First-principles data

Compound; Symmetry; System; Method; Q_B(Sb, TS) from Bader charge analysis [e]; Transition-state antimony magnetic moment [μB]; Relaxation volume at the saddle point [Å^3]; Shortest Sb–Si separation in the transition-state geometry [Å]; Shortest Sb–Mo separation in the transition-state geometry [Å]
molybdenum disilicide (MoSi2); I4/mmm; migration of the antimony interstitial; r²SCAN; -0.74; 0; 35.7; 2.41; 2.64